Formula	Symmetry	Case	Functional	Result
ScCdGaAl	Pmmm	-	r²SCAN	calculated VBM–CBM gap 0.00 eV
AsP	P-3m1	at 6 GPa	rVV10	electronic density of states near the Fermi level (within about 0.2 eV) 0.165 states/eV per atom; average electron speed at the Fermi level 8.223 10⁵ m/s